DFT results

We ran harmonic transition-state theory on rev-vdW-DF2 on the reaction Co(Me-amd)2* + O* → Co(CH3NC(CH3)NCH2)(Me-amd)* + OH* on Co(0001) (Me-amd: N,N'-dimethylacetamidinate) (remark: this method missed its lab check on barriers) and found that its base-10 logarithm of the per-site forward rate constant in s⁻¹ at 200 °C and unit coverages is 2.7, its base-10 logarithm of the per-site forward rate constant in s⁻¹ at 300 °C and unit coverages is 4.6, its base-10 logarithm of the per-site forward rate constant in s⁻¹ at 400 °C and unit coverages is 5.9 and its log10 of the reverse reaction rate per site in s⁻¹ at unit coverages and 300 °C is 6.4.
We ran RPBE on rescaled r2SCAN geometries on a suspended (111)-oriented film, 0.51 nm in thickness, of CoSi (cobalt monosilicide) (P2_13, no. 198) (8 atomic layers, unlike faces with the top one Co-terminated and cut 0.71 Å above the next Si layer, 300 K, current along [10-1]) (remark: not checked against measurements; a lower magnetic state may have been missed; functionals differ widely on its moments) and found that its ballistic conductance per unit width G/W is 2.09 G₀/nm, its G_ballistic/A is 0.314 ×10¹⁵ S/m², its (G_bal/A)/(G_bal/A)_bulk is 4.17, its conductivity relative to bulk at the same constant relaxation time is 3.87 and its majority-spin fraction of the ballistic conductance is 51 %.
We ran RPBE on the v_B–H_i center in h-boron nitride (P6_3/mmc, no. 194) (at the measured lattice, charge -1, C2v symmetry, local vibrational mode: the only one, mainly a stretch of N-H) and found that its harmonic wavenumber is 3189 cm-1.
We ran ωB97M-V//ωB97X-D3(BJ) on the gas-phase DEA reaction e⁻ + BiBr → Bi + Br⁻ (remark: not checked against measurements) and found that its thermochemical threshold Eth(0 K) is -0.63 eV.
When the gas-phase reaction ZnMe(acac) → ZnMe + acac (acac: acetylacetonato) is calculated with PBE0-D3(BJ) (remark: not checked against measurements), the bond dissociation energy at 298 K (as an enthalpy) is 396.5 kJ mol⁻¹ and the entropy of reaction at 298 K and 1 bar is 176 J/(mol K).
When an O atom (bonded to 3 In at 2.09 to 2.12 Å) in amorphous In2O3 (defect-free, quenched sample 3) is calculated with r2SCAN (remark: such values missed their lab check; a learned potential made the glass), the oxygen-17 quadrupolar coupling C_Q is 4.08 MHz and the asymmetry parameter η of the electric field gradient tensor is 0.58.
We ran r2SCAN+rVV10 on one Ru atom on substrate-free monolayer 1H-MoSe2 with an isolated O_Se point defect in the top Se sublayer (where it lands from below) and found that its Bader partial charge of ruthenium is 0.23 e, its Hirshfeld magnetic moment of Ru is 1.33 Bohr magnetons, its N↑ − N↓ is 2 Bohr magnetons, its shortest Ru-Se distance is 2.34 Å and its shortest Ru-Mo distance is 2.74 Å.
When the reaction HexSH → SH* + C6H13* (HexSH = hexanethiol) on pristine (100) surface of TiN (1.16 nm² cell) is calculated with r2SCAN+rVV10 (remark: crowded by its periodic images), the C–S separation at the saddle point for the bond that breaks is 2.60 Å and the lower bound on the saddle-point imaginary frequency is 209 cm-1.
We ran harmonic transition-state theory on optB88-vdW//rev-vdW-DF2 on the dissociation of adsorbed WOF2 into adsorbed WF2 and O on W(110) (remark: the same calculation in rev-vdW-DF2 missed its lab check on barriers; the barrier may be too low, as DFT didn't follow the whole path) and found that its log10(k1/s⁻¹), forward step, T = 200 °C is 8.9, its log10(k1/s⁻¹), forward step, T = 300 °C is 9.5, its log10(k1/s⁻¹), forward step, T = 400 °C is 10.0, its log10 of the reverse reaction rate per site in s⁻¹ at unit coverages and 300 °C is 4.5 and its log10 of the reaction probability per incident gas molecule at 300 °C is 0.0.
When tetrakis(dimethylamido)hafnium adsorbed on a full inhibitor layer of methanesulfonic acid (bound by MeSO3H + NH2* → CH3SO3* + NH3; 3.4 per nm²), less one molecule per cell, on amorphous Si3N4 with surface densities of 4.3 NH2 and 4.3 NH per nm² (1.16 nm² cell, gas at 10 Pa) is calculated with transition-state theory on ωB97M-V//r2SCAN+rVV10 (remark: not checked against measurements; one patch of a glass that a learned potential made; the slab has a lower form; with estimated vibrations), the base-10 logarithm of the equilibrium fractional coverage of the intact adsorbate at 250 °C, without reactions is -10.4.
We ran RPBE on LuRu (Pm-3m, no. 221) (remark: not checked against measurements) and found that its λ is 0.412, its transport EPC constant λtr is 0.408 and its logarithmically averaged phonon energy ħω_log is 12.4 meV.
We ran transition-state theory on rev-vdW-DF2//r2SCAN+rVV10 on the reaction GeH4(g) → GeH3* + H* (dissociative adsorption) at the two atoms of one dimer (bare Si and bare Si) on bare Si(001)(2×1) in a four-dimer periodic model (1.18 nm² cell) (remark: r2SCAN+rVV10 missed its lab check on barriers) and found that its log10 of the rate constant in s⁻¹ from the adsorbed state at 800 °C is 10.6 and its log10 of the rate constant in s⁻¹ from the adsorbed state at 1000 °C is 10.9.
We ran r2SCAN+rVV10 on monoclinic (P21/c) Hf0.5Zr0.5O2 with La on 3.12% and Sc on 3.12% of cation sites and compensating vacancies on 1.56% of O sites (stress-free, one quasi-random Hf15Zr15LaScO63 cell) and found that its volumetric mass density is 7.790 g/cm³ and its effective frequency of the polar phonons is 339 cm-1.
We ran scalar-relativistic r2SCAN on an isolated pair of neutral V and Cr atoms (lowest electronic state found) and found that its HOMO level at 0.5 Å separation is -3.75 eV, its HOMO level at 0.6 Å separation is -4.12 eV, its HOMO level at 0.7 Å separation is -3.65 eV, its HOMO level at 0.8 Å separation is -3.22 eV, its HOMO level at 0.9 Å separation is -3.12 eV and its HOMO level at 1 Å separation is -3.11 eV.
We ran HISS on a Si vacancy near the interface of SiO2 on the polar faces of 4H-SiC (model 4) (3.8 Å into the 4H-SiC from interface 2, the C face, (000-1), of 4H-SiC against SiO2, at a site bonded to 4 C, Fermi level at the VBM of 4H-SiC, against Si) (remark: one site in one model; the defect moves or rebonds away from this site; not checked against measurements) and found that its E_f (q = +2) is 4.30 eV, its E_f (q = +1) is 5.74 eV and its E_f (q = 0) is 7.97 eV.
When the point defect Be_C in 4H-silicon carbide (on the quasi-cubic site of C, net spin 0 μB at charge +2 and 1 μB at charge +1, in a metastable form at charge +1) is calculated with DD-r2SCAN (remark: it has rearranged away from the named sites; one charge is never the lowest (negative U)), the double donor level (1+/2+) above Ev is 1.52 eV and the double donor level (1+/2+) below Ec is 1.98 eV.
When the reaction WOBr2(g) + e⁻ → WOBr⁻(g) + Br(g) is calculated with PBE0-D3(BJ)//ωB97X-D3(BJ) (remark: not checked against measurements; a ground state's spin is unsure), the thermochemical threshold Eth(0 K) is 2.37 eV.
We ran transition-state theory on optB88-vdW//r2SCAN+rVV10 on the reaction C6H6N* + H* → aniline at a full inhibitor layer of aniline (bound by aniline + OH* → C6H6N* + H2O; 3.6 per nm²) on wurtzite CoO(0001) with 5.7 bridging OH per nm² (a model of cobalt's native oxide) (1.40 nm² cell) (remark: r2SCAN+rVV10 missed its lab check on layers' densities and losses; a lower path may exist; other bonds change too; this method nearly closes the oxide's gap) and found that its log10 of the net rate per site in s⁻¹ at 150 °C, ignoring competing reactions is -0.5, its log10 of the net rate per site in s⁻¹ at 250 °C, ignoring competing reactions is 3.0, its log10 of the net rate per site in s⁻¹ at 350 °C, ignoring competing reactions is 5.4 and its log10 of the net rate per site in s⁻¹ at 450 °C, ignoring competing reactions is 7.0.
We ran HISS on an O vacancy with added NH near the interface of amorphous Al2O3 on amorphous InGaZnO4 (0.7 Å into the amorphous InGaZnO4 from interface 2) (remark: one site in one model; a lower structure may be missing; the passivant doesn't stay bonded at the defect; includes a wider rearrangement of the stack; not checked against measurements) and found that its binding energy of NH at the defect relative to a free NH radical (positive if bound), same charge +2 before and after is 2.43 eV and its binding energy with respect to the gas-phase NH radical (positive when bound) for a Fermi level in the middle of the amorphous InGaZnO4 band gap is 2.43 eV.
When W in bcc Mo (at the Σ3 (110) twist GB) (substituting for Mo, 1.19 solute atoms per nm²) is calculated with LAK + Landauer transport (remark: the same calculation in r2SCAN missed its lab check on pure metals' clean boundaries; the solute hardly binds there; the solute's site lies off the boundary plane; may not be converged), the ΔγGB (specific resistance change from the clean GB) is 0.012 fΩ m², the AR is 0.804 fΩ m², the mean electron reflectivity is 47.2 % and the specific Landauer conductance (per unit area) is 0.5873 ×10¹⁵ S/m².
When the aminated (001) surface of monoclinic HfO2, bearing bridging NH2 and OH at 3.8 and 3.8 nm⁻², respectively, after adsorbing 3.8 HCl per nm² (1.05 nm² cell) is calculated with r2SCAN+rVV10 (remark: a rebuilt layer, which a real surface needn't reach; the starting surface has a lower form), the E_HOMO of the slab (vs. vacuum level) is -5.86 eV and the E_LUMO − E_vac of the slab is -1.75 eV.
We ran scalar-relativistic LDA on an isolated N⁰–S⁰ atom pair (lowest electronic state found, head-on collision, by centre-of-mass energy) (remark: not checked against measurements) and found that its minimum internuclear distance at a collision energy of 1 eV is 1.137 Å, its minimum internuclear distance at a collision energy of 3 eV is 1.108 Å, its minimum internuclear distance at a collision energy of 10 eV is 1.033 Å, its minimum internuclear distance at a collision energy of 30 eV is 0.912 Å, its minimum internuclear distance at a collision energy of 100 eV is 0.726 Å and its minimum internuclear distance at a collision energy of 300 eV is 0.502 Å.
We ran PBEsol ΔSCF on r2SCAN geometries on F on O's site next to a vacancy of O in HfSiO4 (I41/amd) (charge +1, atom: O with 1 Si at 1.65 Å and 2 Hf at 2.12 to 2.24 Å, 2.4 Å from the defect) (remark: such values missed their lab check) and found that its O 1s core-electron binding energy shift (ΔCEBE) relative to the pristine lattice is 0.42 eV.
When Zr substituting for one Ni atom at a depth of 1.7 Å in Ni/Si-terminated NiSi(111) (axes b < a < c, Zr relaxes off the site) is calculated with rev-vdW-DF2 (remark: this method missed its lab check on pure metals; a whole plane shifted sideways, so it may depend on the slab's size; metastable, as a structure with a displaced host atom lies lower; reference state: metastable, as a structure with a displaced host atom lies lower), the E_seg (vs. equivalent site 4.0 Å deep, negative when this site is preferred) is -1.25 eV.